DFT results

r2SCAN and r2SCAN+rVV10 gives Bi3InSe6 (R3m) a largest Pockels coefficient of 2.26 pm/V, a largest n3r of 118 pm/V and a largest n3r over the permittivity along the field of 5.41 pm/V.

r²SCAN predicts that chalcopyrite cadmium silicon diarsenide has a largest Pockels coefficient of 4.28 pm/V, a largest n3r of 165 pm/V and a largest n3r over the permittivity along the field of 11.9 pm/V.

r²SCAN predicts that Ag2AlBSe4 (I-4) has a largest Pockels coefficient of 2.46 pm/V, a largest n3r of 45.4 pm/V and a largest n3r over the permittivity along the field of 4.75 pm/V.

r²SCAN predicts that CaMg3Si4O12 (C2) has a largest Pockels coefficient of 0.71 pm/V, a largest n3r of 3.27 pm/V and a largest n3r over the permittivity along the field of 0.43 pm/V.

In experiments on ZnTe (F-43m), the refractive index is 3.1 (300 K, near the band gap, on its long-wavelength side). r2SCAN and r2SCAN+rVV10 predicts that zinc-blende ZnTe has a largest Pockels coefficient of 4.15 pm/V, a largest n3r of 90.9 pm/V, a largest n3r over the permittivity along the field of 8.82 pm/V and a refractive index of 2.798.

r²SCAN gives Ca4Ta6O19 (I23) a largest Pockels coefficient of 2.95 pm/V, a largest n3r of 24.4 pm/V, a largest n3r over the permittivity along the field of 0.66 pm/V and a refractive index of 2.023.

r2SCAN and r2SCAN+rVV10 predicts that Ag2CdI4 (I-42m) has a largest Pockels coefficient of 6.00 pm/V, a largest n3r of 57.4 pm/V and a largest n3r over the permittivity along the field of 9.01 pm/V.

r²SCAN predicts that Cd3BeS4 (P-43m) has a largest Pockels coefficient of 2.67 pm/V, a largest n3r of 33.8 pm/V, a largest n3r over the permittivity along the field of 3.75 pm/V and a refractive index of 2.329.